Simulation summary

Calculations on electrons in Na(C2H5O2N)(NO3) in Cc with r²SCAN+SOC (remark: The electrons are so heavy that they may hop rather than move in bands, which the calculation assumes) yield a Seebeck coefficient at 300 K (doping 1e+18 per cm³) of -697 μV/K, a Seebeck coefficient at 300 K (doping 1e+19 per cm³) of -498 μV/K, a Seebeck coefficient at 300 K (doping 1e+20 per cm³) of -301 μV/K and a Seebeck coefficient at 300 K (doping 1e+21 per cm³) of -112 μV/K.
With r²SCAN+U and HSE06, we obtain for MnIn2HfO6 in No. 146 a largest shear thickness coupling k2 of 2.2 %, a largest clamped film e31f of 0.57 C/m² and a largest harvesting figure of 2.6 GPa.